GaIr$_{2}$Sc (space group Fm$\bar{3}$m, cubic) / HSE06 (remark: without LO-TO splitting) / highest optical phonon frequency at Γ: 300 cm^-1
Ca$_{2}$CrN$_{2}$ (space group C2/m, monoclinic) / r²SCAN+rVV10 / mean atomic volume: 15 Å³/atom